First-principles data

Q: What does r2SCAN+rVV10 give for SbI$_2$Cl (P2$_1$, #4)?
A: The shear modulus is 5 GPa and the Young's modulus is 13 GPa.